First-principles data

- Y3CuO in #63: DFT-PBEsol volume 19.6 Å³ per atom
- double perovskite lanthanum zinc titanate: DFT-r2SCAN binding energy of a hydrogen-like acceptor 16.3 meV, orbital radius of a hydrogen-like acceptor 11.3 Å, static permittivity that screens a point charge 38.4
- Ti2GaC MAX phase in P63/mmc: DFT-r2SCAN surface energy of the lowest termination of the easiest face 1.78 J/m², work function of the lowest termination of the easiest face 4.49 eV
- Ti4GeSi7 in P-1, (23-1) surface: DFT-r2SCAN surface energy 1.57 J/m²